Y2Sc3O7 (C2/m) was studied in PBE, where its formation energy equals -3.4 eV/atom. Li10Tl2S7 (P3m1) was studied in r2SCAN+rVV10, where its formation energy equals -1.2 eV/atom.